DFT results

When the etch step (*O)3Si(OH) + COF2(g) → (*O)3SiF + COF(OH)(g) (COF2 replacing OH) on α-cristobalite SiO$_{2}$(101) with a single-silanol density of 4.9 × 10^14 cm⁻² (lateral cell area of 1.63 nm²) is calculated with ωB97M-V//r²SCAN+rVV10 (remark: r2SCAN+rVV10 missed its lab check on barriers), the activation barrier (from the adsorbed state) is 1.28 eV, the transition-state energy (relative to the separated reactants) is 0.86 eV and the reverse barrier (from the adsorbed products) is 2.25 eV.
We ran r²SCAN+rVV10 on the reaction B2H6(g) → BH3* + BH3(g) (dissociative adsorption) at two neighbouring atoms of a step's edge (bare Si and bare Si) on otherwise H-covered Si(001)-2×1 with unrebonded SB steps (4.73 nm² cell) (remark: this method missed its lab check on barriers; a spin crossing wasn't calculated; no saddle was found) and found that its activation barrier (from the adsorbed state) is 1.29 eV and its overall barrier (largest rise from any state to a later one, desorption included) is 1.29 eV.